| formula | symmetry | method | b-axis electron effective mass [m₀] | electron effective mass m_e* along the a direction [m₀] | conduction-band effective mass along c [m₀] |
|---|---|---|---|---|---|
| orthorhombic YSeS | Immm | DFT-r2SCAN | 0.095 | 7.8 | 21 |